Calculated properties

When the electron-induced heterolytic cleavage SiI₂ → SiI⁺ + I⁻ in the gas phase is calculated with B2GP-PLYP-D3(BJ)//ωB97X-D3(BJ) (remark: not checked against measurements), the 0 K thermochemical limit for the reaction is 7.08 eV.

When the gas-phase dissociative electron attachment e⁻ + ScH(vinyl)2 → Sc(vinyl)2⁻ (rearranged) + H is calculated with B2GP-PLYP-D3(BJ)//ωB97X-D3(BJ) (remark: not checked against measurements; spin-contaminated), the 0 K thermochemical limit for the reaction is 2.72 eV.

When Ti⁻ production from gas-phase TiBr by electron attachment with Br atom loss is calculated with PBE0-D3(BJ)//ωB97X-D3(BJ) (remark: not checked against measurements; includes a large, rough spin-orbit shift), the 0 K thermochemical limit for the reaction is 3.69 eV.

When the gas-phase ion-pair formation e⁻ + SnH2(NMe2)2 → SnH(NMe2)2⁺ + H⁻ + e⁻ is calculated with B2GP-PLYP-D3(BJ)//ωB97X-D3(BJ) (remark: not checked against measurements), the 0 K thermochemical limit for the reaction is 8.59 eV.

When the gas-phase dissociative electron attachment e⁻ + SnMe3Br → SnMe3 + Br⁻ is calculated with ωB97M-V//ωB97X-D3(BJ) (remark: not checked against measurements), the 0 K thermochemical limit for the reaction is 0.42 eV.

When the gas-phase ion-pair formation e⁻ + PH2(iPr) → PH(iPr)⁺ (rearranged) + H⁻ + e⁻ is calculated with ωB97M-V//ωB97X-D3(BJ) (remark: not checked against measurements), the 0 K thermochemical limit for the reaction is 10.35 eV.

We ran CCSD(T)//ωB97X-D3(BJ) on the gas-phase dissociative electron attachment e⁻ + GeHFCl → GeHF + Cl⁻ (remark: not checked against measurements) and found that its 0 K thermochemical limit for the reaction is -1.02 eV.

We ran PBE0-D3(BJ)//ωB97X-D3(BJ) on the electron-induced heterolytic cleavage FeI(CO)₄ → Fe(CO)₄⁺ + I⁻ in the gas phase (remark: not checked against measurements; a ground state's spin is unsure) and found that its 0 K thermochemical limit for the reaction is 6.53 eV.

We ran ωB97M-V//ωB97X-D3(BJ) on the gas-phase ion-pair formation e⁻ + Hf(MeCp)(NMe2)3 → Hf(MeCp)(NMe2)2⁺ + NMe2⁻ + e⁻ (remark: not checked against measurements) and found that its 0 K thermochemical limit for the reaction is 8.62 eV.

We ran PBE0-D3(BJ)//ωB97X-D3(BJ) on dissociative electron attachment to gas-phase Rh(O₂CH)₂ forming O₂CH⁻ and Rh(O₂CH) (remark: not checked against measurements) and found that its 0 K thermochemical limit for the reaction is 0.50 eV.

When the gas-phase dissociative electron attachment e⁻ + TiCl2(NH3) → TiCl(NH3)⁻ + Cl is calculated with B2GP-PLYP-D3(BJ)//ωB97X-D3(BJ) (remark: not checked against measurements), the 0 K thermochemical limit for the reaction is 4.57 eV.

We ran r2SCAN-D4//ωB97X-D3(BJ) on dissociative ionization of gaseous CoF₂Cl into CoFCl + F⁺ + 2 e⁻ by electron impact (remark: not checked against measurements) and found that its 0 K thermochemical limit for the reaction is 21.23 eV.

When the gas-phase ion-pair formation e⁻ + RhOCl → RhCl⁺ + O⁻ + e⁻ is calculated with ωB97M-V//ωB97X-D3(BJ) (remark: not checked against measurements; unsure, as CCSD(T) disagrees), the 0 K thermochemical limit for the reaction is 11.08 eV.

When the gas-phase dissociative electron attachment e⁻ + SiCl(OMe)2 → Si(OMe)2 + Cl⁻ is calculated with r2SCAN-D4//ωB97X-D3(BJ) (remark: not checked against measurements), the 0 K thermochemical limit for the reaction is -0.53 eV.

When the gas-phase dissociative electron attachment e⁻ + Hf(NH2)(NMe2)3 → Hf(NMe2)3 + NH2⁻ is calculated with r2SCAN-D4//ωB97X-D3(BJ) (remark: not checked against measurements), the 0 K thermochemical limit for the reaction is 3.87 eV.

When the gas-phase ion-pair formation e⁻ + MoO2Cl2(OMe2) → MoO2Cl2⁻ + Me2O⁺ + e⁻ is calculated with PBE0-D3(BJ)//ωB97X-D3(BJ) (remark: not checked against measurements), the 0 K thermochemical limit for the reaction is 7.40 eV.